First-principles data

| compound | system | functional | remark | Zr 3d5/2 BE (vs. E<sub>vac</sub> of the adsorbate-free surface, one-point calibration to experiment) [eV] |
|---|---|---|---|---|
| hydroxylated monoclinic ZrO<sub>2</sub>(-111) surface (4.5 bridging OH/nm²) | Zr atom (in C7H10NZr; bonded to N and 6 C, and to 2 O of the surface) of the adsorbed product of the step O-Zr(C5H5)(NMe2)2* → O-Zr(C5H5)(NMeCH2)* + HNMe2 (earlier: ZrCp(NMe2)3 binds at O-H and loses NMe2 as HNMe2), coverage 0.75 per nm² | r2SCAN ΔSCF on r2SCAN+rVV10 geometries | its lab check passed, but had no case like this; its calibration, in a metal, may not carry over; the product may have lower forms; less sure for a transition metal in a compound | 184.91 |